First-principles data

PET-OMat-S (machine-learned potential) predicts that Ir2 O8 Ti1 W1 in Cmm2 (-1% biaxial strain in the (100) plane) has a strain-induced change in total energy of 3.887 meV per atom and a mean in-plane normal stress in the tension-positive convention of -5.623 GPa.

SevenNet-l3i5+D3(BJ) (machine-learned potential) predicts that β-NaFeO2-type ZnGeN2 (+1.5% uniaxial strain along [100]) has a strain-induced change in total energy of 1.875 meV per atom and a longitudinal stress in uniaxial tension (+) or compression (−) of 3.507 GPa.